formula	symmetry	case	method	result	measured
KSnF3	Pnma, #62	-	DFT-r2SCAN	calculated density 3.74 g/cm3; signed distance to the hull of all other phases (positive above) 48 meV atom⁻¹; cohesive energy (E_coh) 4.01 eV atom⁻¹	-
K2ThCl6	Cmcm, #63	no spin	r²SCAN+rVV10	calculated density 3.53 g/cm3; cohesive energy (E_coh) 4.26 eV atom⁻¹	-
CaSn4Te5	Cmmm, #65	-	r²SCAN+rVV10	calculated density 5.99 g/cm3; signed distance to the hull of all other phases (positive above) 41 meV atom⁻¹; cohesive energy (E_coh) 3.43 eV atom⁻¹	-
Tm4HfN5	I4/m, #87	-	DFT-r2SCAN	calculated density 11.69 g/cm3; signed distance to the hull of all other phases (positive above) 7 meV atom⁻¹; N(EF) 0.13 per eV per atom	-
KNaAuSb	Pmmn, #59	-	r²SCAN+rVV10	calculated density 5.47 g/cm3; signed distance to the hull of all other phases (positive above) 22 meV atom⁻¹; cohesive energy (E_coh) 2.69 eV atom⁻¹	-
Ir3Si2	R-3c, #167	-	DFT-r2SCAN	calculated density 14.70 g/cm3; signed distance to the hull of all other phases (positive above) 227 meV atom⁻¹; cohesive energy (E_coh) 6.59 eV atom⁻¹; N(EF) 0.49 per eV per atom	Ir3Si2 (hexagonal, P63/mmc): density 15.22 g/cm³
AuHg3	Pm-3m, #221	-	DFT-r2SCAN	calculated density 15.19 g/cm3; signed distance to the hull of all other phases (positive above) 152 meV atom⁻¹; cohesive energy (E_coh) 1.05 eV atom⁻¹; N(EF) 0.39 per eV per atom	-
ZnSe	-	-	DFT-r2SCAN	calculated density 5.27 g/cm3; signed distance to the hull of all other phases (positive above) -527 meV atom⁻¹; cohesive energy (E_coh) 2.85 eV atom⁻¹	density 5.266 g/cm³ (cubic, 300 K), cohesive energy 2.58 eV per atom (bulk 3D crystal)
Sr2BiScO6	P21/c, #14	-	DFT-r2SCAN	calculated density 6.31 g/cm3; signed distance to the hull of all other phases (positive above) -57 meV atom⁻¹; cohesive energy (E_coh) 5.35 eV atom⁻¹	-
Ru7Pd5As36	P-3	-	DFT-r2SCAN	calculated density 6.98 g/cm3; signed distance to the hull of all other phases (positive above) 20 meV atom⁻¹; cohesive energy (E_coh) 3.80 eV atom⁻¹; N(EF) 0.27 per eV per atom	-
Ag3CuZn4Ge2Si2Te12	P1, #1	-	DFT-r2SCAN	calculated density 5.39 g/cm3; signed distance to the hull of all other phases (positive above) 46 meV atom⁻¹; cohesive energy (E_coh) 2.83 eV atom⁻¹	-
FeNiSb6	Pn-3, #201	-	DFT-r2SCAN	calculated density 7.46 g/cm3; signed distance to the hull of all other phases (positive above) -10 meV atom⁻¹; cohesive energy (E_coh) 3.16 eV atom⁻¹; N(EF) 0.00 per eV per atom	Fe0.5Ni0.5Sb3 (alloy, skutterudite, Im-3): density 7.47 g/cm³ (298 K, X-ray density)
BiAsSe2	R-3m, #166	-	DFT-PBEsol	calculated density 7.03 g/cm3; signed distance to the hull of all other phases (positive above) 212 meV atom⁻¹; N(EF) 0.23 per eV per atom	-
Ti6Os5Cd	P4/mmm, #123	-	DFT-PBEsol	calculated density 12.51 g/cm3; N(EF) 0.43 per eV per atom	-
AgAlSe2	P212121, #19	-	r²SCAN+rVV10	calculated density 4.98 g/cm3; signed distance to the hull of all other phases (positive above) 14 meV atom⁻¹; cohesive energy (E_coh) 3.78 eV atom⁻¹	AgAlSe2 (chalcopyrite, I-42d): density 5.07 g/cm³ (X-ray)
GaCrF6	R32, #155	-	r²SCAN+U	calculated density 4.22 g/cm3; signed distance to the hull of all other phases (positive above) 0 meV atom⁻¹	-